Relaxed structures from a DFT study of the reaction P(SiH3)3(g) → P(SiH3)2* + SiH3* (dissociative adsorption; the two halves go to the two atoms of one dimer) at whichever two nearby dimer atoms give the lowest path (bare Si and bare Si) on clean Si(001)-2×1

They can include metastable forms and reference structures, such as a clean host or a free molecule. Learned potentials proposed many of the starting structures, and made any amorphous part.

A slab (H41PSi115), relaxed in r2SCAN+rVV10 with the first 64 atoms held:
157
Lattice="15.3748 0 0 0 15.3748 0 0 0 27.5" pbc="T T F"
H 1.922 0.789 6
H 5.766 0.789 6
H 9.609 0.789 6
H 13.453 0.789 6
H 1.922 3.055 6
H 5.766 3.055 6
H 9.609 3.055 6
H 13.453 3.055 6
H 1.922 4.633 6
H 5.766 4.633 6
H 9.609 4.633 6
H 13.453 4.633 6
H 1.922 6.899 6
H 5.766 6.899 6
H 9.609 6.899 6
H 13.453 6.899 6
H 1.922 8.476 6
H 5.766 8.476 6
H 9.609 8.476 6
H 13.453 8.476 6
H 1.922 10.742 6
H 5.766 10.742 6
H 9.609 10.742 6
H 13.453 10.742 6
H 1.922 12.32 6
H 5.766 12.32 6
H 9.609 12.32 6
H 13.453 12.32 6
H 1.922 14.586 6
H 5.766 14.586 6
H 9.609 14.586 6
H 13.453 14.586 6
Si 1.922 1.922 6.968
Si 5.766 1.922 6.968
Si 9.609 1.922 6.968
Si 13.453 1.922 6.968
Si 1.922 5.766 6.968
Si 5.766 5.766 6.968
Si 9.609 5.766 6.968
Si 13.453 5.766 6.968
Si 1.922 9.609 6.968
Si 5.766 9.609 6.968
Si 9.609 9.609 6.968
Si 13.453 9.609 6.968
Si 1.922 13.453 6.968
Si 5.766 13.453 6.968
Si 9.609 13.453 6.968
Si 13.453 13.453 6.968
Si 0 1.922 8.327
Si 3.844 1.922 8.327
Si 7.687 1.922 8.327
Si 11.531 1.922 8.327
Si 0 5.766 8.327
Si 3.844 5.766 8.327
Si 7.687 5.766 8.327
Si 11.531 5.766 8.327
Si 0 9.609 8.327
Si 3.844 9.609 8.327
Si 7.687 9.609 8.327
Si 11.531 9.609 8.327
Si 0 13.453 8.327
Si 3.844 13.453 8.327
Si 7.687 13.453 8.327
Si 11.531 13.453 8.327
Si 3.879 0.001 9.695
Si 7.649 0.001 9.693
Si 11.57 0.001 9.674
Si 15.33 0.001 9.674
Si 3.89 3.843 9.673
Si 7.651 3.844 9.676
Si 11.568 3.841 9.691
Si 15.334 3.842 9.691
Si 3.881 7.688 9.693
Si 7.653 7.688 9.693
Si 11.573 7.688 9.671
Si 15.328 7.688 9.673
Si 3.891 11.531 9.675
Si 7.65 11.53 9.678
Si 11.566 11.531 9.694
Si 15.338 11.53 9.695
Si 1.904 0.001 10.944
Si 9.621 0.003 10.944
Si 1.936 3.84 10.932
Si 9.6 3.847 10.946
Si 1.903 7.69 10.937
Si 9.628 7.689 10.94
Si 1.941 11.528 10.942
Si 9.598 11.524 10.952
Si 13.45 -0.001 11.122
Si 5.769 3.845 11.123
Si 13.45 7.688 11.121
Si 5.769 11.53 11.127
Si 5.764 0.002 11.159
Si 13.451 3.846 11.157
Si 5.765 7.689 11.156
Si 13.451 11.528 11.158
Si 1.921 1.926 12.271
Si 9.606 1.924 12.272
Si 1.909 5.762 12.252
Si 9.615 5.767 12.262
Si 1.92 9.606 12.274
Si 9.605 9.604 12.273
Si 1.922 13.451 12.268
Si 9.61 13.455 12.267
Si 13.446 1.906 12.544
Si 5.776 5.752 12.543
Si 13.438 5.784 12.546
Si 13.441 9.591 12.55
Si 5.766 13.44 12.549
Si 13.447 13.467 12.546
Si 5.767 1.939 12.551
Si 5.773 9.623 12.554
Si 0.096 1.805 13.799
Si 11.424 1.812 13.803
Si 3.739 2.043 13.807
Si 7.789 2.041 13.81
Si 3.729 5.655 13.768
Si 7.826 5.688 13.764
Si 0.095 5.879 13.789
Si 11.418 5.904 13.808
Si 0.096 9.489 13.802
Si 11.417 9.475 13.809
Si 3.744 9.724 13.806
Si 7.812 9.684 13.784
Si 3.739 13.344 13.802
Si 7.793 13.347 13.801
Si 0.101 13.561 13.796
Si 11.423 13.568 13.802
Si 2.865 0.006 14.531
Si 8.665 0.006 14.537
Si 0.957 3.843 14.524
Si 10.566 3.86 14.511
Si 2.865 7.689 14.525
Si 0.965 11.524 14.532
Si 10.566 11.519 14.512
Si 8.499 7.686 14.84
Si 3.184 3.863 15.249
Si 8.345 3.871 15.227
Si 8.348 11.516 15.21
Si 10.887 0.003 15.26
Si 0.641 7.678 15.259
Si 10.889 7.691 15.31
Si 3.19 11.534 15.258
Si 0.642 15.371 15.253
H 5.771 5.361 15.778
H 5.713 10.005 16.845
Si 5.752 6.128 17.033
P 7.533 7.552 16.958
H 4.547 6.996 17.117
Si 6.611 9.417 17.862
H 9.762 5.693 17.958
H 5.892 5.283 18.238
H 7.681 10.323 18.323
Si 9.038 6.859 18.502
H 9.923 8.004 18.801
H 5.826 8.903 19.014
H 8.242 6.488 19.698

A slab (H41PSi115), relaxed in r2SCAN+rVV10 with the first 64 atoms held:
157
Lattice="15.3748 0 0 0 15.3748 0 0 0 27.5" pbc="T T F"
H 1.922 0.789 6
H 5.766 0.789 6
H 9.609 0.789 6
H 13.453 0.789 6
H 1.922 3.055 6
H 5.766 3.055 6
H 9.609 3.055 6
H 13.453 3.055 6
H 1.922 4.633 6
H 5.766 4.633 6
H 9.609 4.633 6
H 13.453 4.633 6
H 1.922 6.899 6
H 5.766 6.899 6
H 9.609 6.899 6
H 13.453 6.899 6
H 1.922 8.476 6
H 5.766 8.476 6
H 9.609 8.476 6
H 13.453 8.476 6
H 1.922 10.742 6
H 5.766 10.742 6
H 9.609 10.742 6
H 13.453 10.742 6
H 1.922 12.32 6
H 5.766 12.32 6
H 9.609 12.32 6
H 13.453 12.32 6
H 1.922 14.586 6
H 5.766 14.586 6
H 9.609 14.586 6
H 13.453 14.586 6
Si 1.922 1.922 6.968
Si 5.766 1.922 6.968
Si 9.609 1.922 6.968
Si 13.453 1.922 6.968
Si 1.922 5.766 6.968
Si 5.766 5.766 6.968
Si 9.609 5.766 6.968
Si 13.453 5.766 6.968
Si 1.922 9.609 6.968
Si 5.766 9.609 6.968
Si 9.609 9.609 6.968
Si 13.453 9.609 6.968
Si 1.922 13.453 6.968
Si 5.766 13.453 6.968
Si 9.609 13.453 6.968
Si 13.453 13.453 6.968
Si 0 1.922 8.327
Si 3.844 1.922 8.327
Si 7.687 1.922 8.327
Si 11.531 1.922 8.327
Si 0 5.766 8.327
Si 3.844 5.766 8.327
Si 7.687 5.766 8.327
Si 11.531 5.766 8.327
Si 0 9.609 8.327
Si 3.844 9.609 8.327
Si 7.687 9.609 8.327
Si 11.531 9.609 8.327
Si 0 13.453 8.327
Si 3.844 13.453 8.327
Si 7.687 13.453 8.327
Si 11.531 13.453 8.327
Si 3.878 0.001 9.694
Si 7.65 0.001 9.692
Si 11.57 0 9.675
Si 15.329 0 9.675
Si 3.89 3.843 9.673
Si 7.651 3.844 9.676
Si 11.569 3.841 9.691
Si 15.334 3.842 9.691
Si 3.88 7.688 9.693
Si 7.654 7.688 9.693
Si 11.575 7.688 9.672
Si 15.328 7.689 9.673
Si 3.891 11.53 9.674
Si 7.651 11.53 9.677
Si 11.567 11.531 9.695
Si 15.338 11.53 9.695
Si 1.903 0.001 10.944
Si 9.621 0.001 10.945
Si 1.936 3.84 10.932
Si 9.601 3.847 10.945
Si 1.902 7.69 10.938
Si 9.629 7.689 10.94
Si 1.942 11.527 10.941
Si 9.598 11.524 10.952
Si 5.769 3.845 11.122
Si 13.451 7.69 11.124
Si 5.77 11.529 11.125
Si 13.45 15.372 11.125
Si 5.764 0.004 11.156
Si 13.451 3.846 11.158
Si 5.765 7.688 11.153
Si 13.452 11.528 11.16
Si 1.921 1.926 12.271
Si 9.606 1.924 12.272
Si 1.909 5.762 12.253
Si 9.615 5.767 12.261
Si 1.923 9.607 12.275
Si 9.605 9.604 12.274
Si 1.922 13.45 12.267
Si 9.606 13.454 12.27
Si 5.766 1.939 12.549
Si 13.446 1.906 12.546
Si 5.776 5.752 12.542
Si 13.439 5.783 12.547
Si 5.766 13.441 12.543
Si 5.774 9.621 12.55
Si 13.443 9.594 12.555
Si 13.447 13.466 12.552
Si 0.097 1.807 13.799
Si 11.422 1.812 13.804
Si 3.739 2.044 13.806
Si 7.789 2.04 13.808
Si 3.729 5.655 13.766
Si 7.826 5.687 13.763
Si 0.096 5.88 13.791
Si 11.417 5.902 13.808
Si 0.102 9.493 13.808
Si 11.416 9.479 13.811
Si 3.749 9.724 13.805
Si 7.811 9.682 13.783
Si 3.741 13.346 13.796
Si 7.786 13.345 13.802
Si 0.105 13.557 13.799
Si 11.418 13.565 13.805
Si 2.868 0.006 14.531
Si 8.659 0.004 14.538
Si 0.96 3.845 14.524
Si 10.561 3.859 14.513
Si 2.87 7.689 14.526
Si 0.982 11.525 14.538
Si 10.554 11.519 14.518
Si 8.5 7.685 14.839
Si 3.186 3.864 15.25
Si 8.339 3.871 15.228
Si 8.331 11.515 15.214
Si 0.646 15.371 15.25
Si 10.882 0.003 15.259
Si 0.647 7.679 15.261
Si 10.889 7.691 15.307
Si 3.213 11.537 15.259
H 5.767 5.355 15.781
H 5.747 10.002 16.932
Si 5.751 6.131 17.03
P 7.549 7.533 16.96
H 4.556 7.014 17.103
H 9.796 5.654 17.893
Si 6.669 9.392 17.914
H 5.874 5.29 18.239
H 7.758 10.284 18.357
Si 9.063 6.795 18.475
H 9.94 7.936 18.811
H 5.914 8.867 19.082
H 8.271 6.379 19.66
